We ran PBE+D3(BJ) on a 2D sheet of ordered SnS1.5Se0.5 (Cm, no. 8) (2 layers) and found that its average nearest-neighbor distance is 2.607 angstrom, its vertical distance between the top and bottom atoms is 9.014 angstrom and its avg. interlayer spacing is 5.896 angstrom.
When a 2D sheet of alpha-GeSe (1 layer) is calculated with rev-vdW-DF2, the average nearest-neighbor distance is 2.544 angstrom, the vertical distance between the top and bottom atoms is 2.586 angstrom, the unit-cell edge length a is 3.954 angstrom and the lattice parameter b is 4.253 angstrom.
We ran PBEsol on a (11-20)-oriented surface of FePt intermetallic (R-3m, no. 166) (5.4 Å film) and found that its average nearest-neighbor distance is 2.525 angstrom, its vertical distance between the film's topmost and bottommost nuclei is 3.896 angstrom and its shortest interatomic distance d_min is 2.485 angstrom.
When a (100)-oriented surface of scandium indium aluminum nitride Sc3In2AlN6 (C2/m, no. 12) (13.5 Å film) is calculated with PBE, the average nearest-neighbor distance is 2.172 angstrom, the vertical distance between the film's topmost and bottommost nuclei is 11.26 angstrom and the shortest interatomic distance d_min is 2.086 angstrom.
We ran PBEsol on a (001)-oriented surface of lithium iron oxide LiFeO2 (I41/amd, no. 141) (6.1 Å film) and found that its average nearest-neighbor distance is 1.994 angstrom, its vertical distance between the film's topmost and bottommost nuclei is 4.368 angstrom and its shortest interatomic distance d_min is 1.993 angstrom.
When a 2D sheet of WMoS2Se2 (Pm, no. 6) (1 layer) is calculated with PBE+D3(BJ), the average nearest-neighbor distance is 2.445 angstrom, the vertical distance between the top and bottom atoms is 3.393 angstrom, the unit-cell edge length a is 3.222 angstrom and the lattice parameter b is 5.567 angstrom.
We ran PBE on the (110) surface of HfSnS4 (I41/a) (8.8 Å film) and found that its average nearest-neighbor distance is 2.436 angstrom, its vertical distance between the film's topmost and bottommost nuclei is 7.510 angstrom and its shortest interatomic distance d_min is 2.355 angstrom.
We ran PBEsol on the (0001) surface of β-MoSi2 (P6222) (11.0 Å film) and found that its average nearest-neighbor distance is 2.493 angstrom, its vertical distance between the film's topmost and bottommost nuclei is 8.827 angstrom and its shortest interatomic distance d_min is 2.437 angstrom.
When an ordered Sr0.5Ca0.5Te(110) slab (P4/mmm, no. 123) (19.4 Å film) is calculated with r2SCAN, the average nearest-neighbor distance is 3.230 angstrom, the vertical distance between the film's topmost and bottommost nuclei is 16.70 angstrom and the shortest interatomic distance d_min is 3.119 angstrom.
We ran r2SCAN on the (010) surface of MgZnO2 (Cm) (6.5 Å film) and found that its average nearest-neighbor distance is 1.906 angstrom, its vertical distance between the film's topmost and bottommost nuclei is 4.984 angstrom and its shortest interatomic distance d_min is 1.861 angstrom.
When a (010)-oriented surface of barium strontium copper oxide BaSrCuO3 (Imm2, no. 44) (6.0 Å film) is calculated with PBEsol, the average nearest-neighbor distance is 2.128 angstrom, the vertical distance between the film's topmost and bottommost nuclei is 3.972 angstrom and the shortest interatomic distance d_min is 1.878 angstrom.
We ran PBE on a slab model of the (10-10) surface of Al (about 7 Å thick, with Ni for the outermost Al) and found that its average nearest-neighbor distance is 2.514 angstrom, its vertical distance between the top and bottom atoms is 4.498 angstrom and its nearest-neighbour distance from a substitution site to the rest of the slab is 2.380 angstrom.
We ran LDA on the (11-20) surface of InAlPAs (R3m) (4.1 Å film) and found that its average nearest-neighbor distance is 2.371 angstrom, its vertical distance between the film's topmost and bottommost nuclei is 2.531 angstrom and its shortest interatomic distance d_min is 2.317 angstrom.
When the (110) surface of thortveitite-type Mg2As2O7 (C2/m) (15.3 Å film) is calculated with PBEsol, the average nearest-neighbor distance is 1.752 angstrom, the vertical distance between the film's topmost and bottommost nuclei is 14.61 angstrom and the shortest interatomic distance d_min is 1.674 angstrom.
When an arsenopyrite FeAsS(010) slab (14.0 Å film) is calculated with PBEsol (remark: doubtful), the average nearest-neighbor distance is 2.200 angstrom, the vertical distance between the film's topmost and bottommost nuclei is 12.74 angstrom and the shortest interatomic distance d_min is 2.076 angstrom.
When a MnP-type PdSi(010) slab (10.4 Å film) is calculated with PBEsol, the average nearest-neighbor distance is 2.391 angstrom, the vertical distance between the film's topmost and bottommost nuclei is 8.416 angstrom and the shortest interatomic distance d_min is 2.346 angstrom.
When a (10-10)-oriented surface of molybdenum nitride MoN (P63/mmc, no. 194) (7.4 Å film) is calculated with PBE, the average nearest-neighbor distance is 2.121 angstrom, the vertical distance between the film's topmost and bottommost nuclei is 6.323 angstrom and the shortest interatomic distance d_min is 2.103 angstrom.
We ran PBEsol on a B1 ZrN(001) slab (13.7 Å film) and found that its average nearest-neighbor distance is 2.220 angstrom, its vertical distance between the film's topmost and bottommost nuclei is 11.48 angstrom and its shortest interatomic distance d_min is 2.126 angstrom.
We ran PBE+D3(BJ) on a sheet of TiS2 (P-3m1) (3 layers) and found that its average nearest-neighbor distance is 2.412 angstrom, its vertical distance between the top and bottom atoms is 14.02 angstrom and its avg. interlayer spacing is 5.573 angstrom.
When a (11-20)-oriented surface of CoPd intermetallic (P-6m2, no. 187) (6.6 Å film) is calculated with PBEsol, the average nearest-neighbor distance is 2.429 angstrom, the vertical distance between the film's topmost and bottommost nuclei is 5.448 angstrom and the shortest interatomic distance d_min is 2.301 angstrom.
We ran PBEsol on a Si3Ge2C3(110) slab (Fmm2, no. 42) (4.7 Å film) and found that its average nearest-neighbor distance is 1.890 angstrom, its vertical distance between the film's topmost and bottommost nuclei is 4.504 angstrom and its shortest interatomic distance d_min is 1.769 angstrom.
When a Cd2HgS2Se(010) slab (Cm, no. 8) (4.1 Å film) is calculated with r2SCAN, the average nearest-neighbor distance is 2.487 angstrom, the vertical distance between the film's topmost and bottommost nuclei is 2.764 angstrom and the shortest interatomic distance d_min is 2.462 angstrom.
We ran PBEsol on a (0001)-oriented surface of Ta2WCo9 intermetallic (R-3m, no. 166) (6.1 Å film) and found that its average nearest-neighbor distance is 2.466 angstrom, its vertical distance between the film's topmost and bottommost nuclei is 4.078 angstrom and its shortest interatomic distance d_min is 2.455 angstrom.
When a 2D sheet of BiSbBr6 (C2, no. 5) (1 layer) is calculated with PBE+D3(BJ), the average nearest-neighbor distance is 2.839 angstrom, the vertical distance between the top and bottom atoms is 3.329 angstrom and the unit-cell edge length a is 7.076 angstrom.
When a (11-20)-oriented surface of silver aluminum telluride AgAlTe2 (P3m1, no. 156) (8.8 Å film) is calculated with PBEsol, the average nearest-neighbor distance is 2.626 angstrom, the vertical distance between the film's topmost and bottommost nuclei is 8.083 angstrom and the shortest interatomic distance d_min is 2.513 angstrom.
When the (100) surface of TaVN2 (Imm2) (7.2 Å film) is calculated with PBE, the average nearest-neighbor distance is 2.056 angstrom, the vertical distance between the film's topmost and bottommost nuclei is 5.668 angstrom and the shortest interatomic distance d_min is 1.968 angstrom.
When the (110) surface of Pb2SnSe2Te (I4/mmm) (12.2 Å film) is calculated with LDA, the average nearest-neighbor distance is 2.865 angstrom, the vertical distance between the film's topmost and bottommost nuclei is 9.480 angstrom and the shortest interatomic distance d_min is 2.811 angstrom.
When a (11-20)-oriented surface of sudburyite (PdSb) (12.3 Å film) is calculated with PBEsol, the average nearest-neighbor distance is 2.675 angstrom, the vertical distance between the film's topmost and bottommost nuclei is 10.22 angstrom and the shortest interatomic distance d_min is 2.602 angstrom.
When a (001)-oriented surface of lutetium niobium oxide LuNbO4 (P2/c, no. 13) (7.8 Å film) is calculated with PBEsol, the average nearest-neighbor distance is 1.928 angstrom, the vertical distance between the film's topmost and bottommost nuclei is 7.151 angstrom and the shortest interatomic distance d_min is 1.836 angstrom.
We ran PBE on a (001)-oriented surface of CdAl5 intermetallic (P2/m, no. 10) (14.4 Å film) and found that its average nearest-neighbor distance is 2.868 angstrom, its vertical distance between the film's topmost and bottommost nuclei is 12.23 angstrom and its shortest interatomic distance d_min is 2.795 angstrom.
When an α-ThSi2-type LaSi2(100) slab (4.3 Å film) is calculated with PBE, the average nearest-neighbor distance is 2.575 angstrom, the vertical distance between the film's topmost and bottommost nuclei is 2.759 angstrom and the shortest interatomic distance d_min is 2.374 angstrom.
When the (110) surface of TiSiGe (F222) (6.3 Å film) is calculated with PBEsol, the average nearest-neighbor distance is 2.454 angstrom, the vertical distance between the film's topmost and bottommost nuclei is 5.919 angstrom and the shortest interatomic distance d_min is 2.406 angstrom.